With HSE, we obtain for MnMg2BaH8 [P-3m1] a calculated bandgap of 2.84 eV. Calculations on C5H8N2S [Cmcm] with r2SCAN+rVV10 yield a 2p-projected electron count per C site in the occupied bands of 2.8, a band center ε_2p − E_VBM of occupied C states of -6.27 eV, a 1s-projected electron count per H site in the occupied bands of 0.6, a band center ε_1s − E_VBM of occupied H states of -6.62 eV, a 2p-projected electron count per N site in the occupied bands of 3.0 and a band center ε_2p − E_VBM of occupied N states of -6.63 eV. With r2SCAN+rVV10, we obtain for InNaRb2I4 [P2/m] a conduction-band density-of-states effective mass of 0.70 m₀, a NC (300 K) of 1.5e+19 cm^-3, a spacing of the two lowest CBs of 0.71 eV, an effective hole mass of 1.9 m₀, a valence-band density-of-states effective mass of 2.4 m₀ and an effective density of states for holes at T = 300 K of 9.6e+19 cm^-3. With r²SCAN, we obtain for Pd8CuGa2 [Immm] a Bader volume averaged over Pd sites of 16.1 Å3, a Bader volume averaged over Cu sites of 11.4 Å3 and a Bader volume averaged over Ga sites of 11.1 Å3. With r²SCAN, we obtain for Pd6Fe2Nb [C2/m] a saturation magnetic polarisation Js of 0.61 T and a spin polarisation P(EF) of -25 %. With r²SCAN, we obtain for La3CoCu [P-1] a D(EF) of 0.89 per eV per atom. Calculations on YPd4Al [Cmmm] with r²SCAN yield a mean atomic volume of 17.4 Å³/atom. Calculations on Ni3MgSi6 [R-3m] with r²SCAN yield a stiffness matrix element C11 of 257 GPa, a stiffness matrix element C12 of 105 GPa, a stiffness matrix element C13 of 65.3 GPa, a stiffness matrix element C33 of 212 GPa, a stiffness matrix element C44 of 61.2 GPa and a stiffness matrix element C14 of -14.6 GPa. With r²SCAN, we obtain for Rb2Au3 [Immm] a Drude plasma frequency of 3.96 eV, an rms band velocity at the Fermi level of 9.50 ×10⁵ m/s, an interconnect figure of merit ρλ of 31.2 ×10⁻¹⁶ Ω m², a smallest principal plasma frequency of 2.10 eV, a largest principal plasma frequency of 4.77 eV and a resistivity scaling figure of merit ρλ for the best axis of 23.3 ×10⁻¹⁶ Ω m². With r2SCAN+rVV10 shifted to the HSE06 gap, we obtain for K2U2SnTe6 [C2/m] a 589 nm refractive index along an indicatrix axis inclined at 3° to a of 0.57, a refractive index at 589 nm for light polarized along b of 2.12 and a n(589 nm) nearly ⊥ ab of 2.53. Calculations on V2K3Br2F5 [I4/mmm] with HSE yield a maximum absolute site-projected moment within V spheres of 2.24 Bohr magnetons. With r²SCAN, we obtain for Rb2Rh(NO3)5·H2O [P-1] a Bader volume averaged over Rb sites of 26.3 Å3, a Bader volume averaged over Rh sites of 11.9 Å3, a Bader volume averaged over N sites of 5.7 Å3, a Bader volume averaged over H sites of 1.7 Å3 and a Bader volume averaged over O sites of 15.1 Å3. Calculations on PuYNa2O4 [P2/m] with r2SCAN+U yield a net magnetic moment μ of 0.00 Bohr magnetons per atom. Calculations on Sr2ScGeSe5 [Cmc21] with r2SCAN+rVV10 (remark: metallic, and in good metals electrons carry most of the heat) yield a Pugh's ductility index (B/G) of 1.78, a P-wave velocity VP of 4.00 km/s, a transverse sound velocity of 2.27 km/s, an average elastic wave velocity vm of 2.52 km/s, a ΘD of 253 K and a minimal lattice thermal conductivity (k_min) of 0.54 W m-1 K-1. Calculations on AgRuY2 [P4/mmm] with r²SCAN yield an Ag-site Vzz of 1.81 ×10²¹ V/m² and a ηQ(Ag) of 0.00. With r2SCAN+rVV10, we obtain for C16H14MnN3O4 [P-1] a 2p-projected electron count per C site in the occupied bands of 2.6, a band center ε_2p − E_VBM of occupied C states of -5.46 eV, a 2p-projected electron count per O site in the occupied bands of 4.5 and a band center ε_2p − E_VBM of occupied O states of -5.82 eV. With r²SCAN, we obtain for Rb2K3IrO6 [C2/m] an electron effective mass me* at 3° from c of 14 m₀ and an electron m* (∥ b) of 26 m₀. With r²SCAN, we obtain for Ti3GeC2 [P63/mmc] an unscreened plasma energy of the conduction electrons of 4.21 eV, a minimum unscreened plasma energy over polarizations of 3.82 eV, a lowest plasmon energy of 18.11 eV, a solar energy absorption of an opaque layer of 46 %, a luminous transmittance of a 10 nm thick film of 24 % and a hyperbolic bandwidth of 0.00 eV. Calculations on Pr2Ni2Sn [Immm] with r²SCAN yield a stiffness matrix element C11 of 125 GPa, a stiffness matrix element C12 of 68.4 GPa, a stiffness matrix element C13 of 83.4 GPa, a stiffness matrix element C22 of 109 GPa, a stiffness matrix element C23 of 55.5 GPa and a stiffness matrix element C33 of 105 GPa. Calculations on Zr2N2Se [Immm] with r²SCAN yield a mean atomic volume of 18.0 Å³/atom. Calculations on Ga6FeLa2 [Fm-3m] with r2SCAN with spin–orbit coupling yield a local orbital moment on Fe for spin quantisation along the a axis of 0.076 Bohr magnetons. With r2SCAN+rVV10, we obtain for SnZn2Te4 [P-42m] a Pugh's ductility index (B/G) of 1.82, a P-wave velocity VP of 3.36 km/s, a transverse sound velocity of 1.89 km/s, an average elastic wave velocity vm of 2.10 km/s, a ΘD of 198 K and a minimal lattice thermal conductivity (k_min) of 0.40 W m-1 K-1. Calculations on EuCaCl4 [Cmmm] with r2SCAN+rVV10 yield an effective density of states for holes at T = 300 K of 2.3e+21 cm^-3 and a valence-band separation Ev1 − Ev2 within the VBM spin channel of 0.00 eV. With r²SCAN, we obtain for Cu2AgGeS4 [I-42m] an imaginary part of the interband dielectric function at 0.5 eV of 17, an imaginary part of the interband dielectric function at 0.75 eV of 6.1, an imaginary part of the interband dielectric function at 1 eV of 3.8, an imaginary part of the interband dielectric function at 1.25 eV of 1.6, an imaginary part of the interband dielectric function at 1.5 eV of 0.90 and an imaginary part of the interband dielectric function at 2 eV of 0.40. With r2SCAN with spin–orbit coupling, we obtain for LiGaSi [F-43m] a valence-band split-off energy of 0.080 eV, a VB spin splitting of 0.00 meV and a spin splitting of the conduction band of 0.00 meV. Calculations on PdIn4 [I4/mmm] with r²SCAN yield an average interband ε₂ between 800 and 2500 nm of 38. Calculations on Nb6BiTe8 [P-3] with r²SCAN yield a Bader volume averaged over Bi sites of 33.7 Å3, a Bader volume averaged over Nb sites of 16.2 Å3 and a Bader volume averaged over Te sites of 29.6 Å3. Calculations on MgTeO4 [Pbcn] with r²SCAN yield a Mg-site Vzz of -0.64 ×10²¹ V/m², a ηQ(Mg) of 0.96, a magnitude of e²qQ/h at the Mg site of 3.09 MHz, a frequency of the uppermost Mg NQR line of 0.824 MHz, a Te-site Vzz of 9.06 ×10²¹ V/m² and a ηQ(Te) of 0.94. With r²SCAN, we obtain for Pd5Cu2Si [Pbam] an imaginary part of the interband dielectric function at 3 eV of 10 and an imaginary part of the interband dielectric function at 5 eV of 5.6. With r²SCAN, we obtain for SnPd4Ca2Ge3 [P-4m2] a lightness in the CIE L*a*b* color space of 85, an a* of -3, a b* of 17 and a chroma in the CIE L*a*b* colour space of 18. With r²SCAN, we obtain for Zn7Cu5Hf [Imm2] an imaginary part of the interband dielectric function at 3 eV of 11 and an imaginary part of the interband dielectric function at 5 eV of 7.1. Calculations on Rb2MoO2S2 [C2/c] with r2SCAN+rVV10 yield an E_form of -1.73 eV/atom.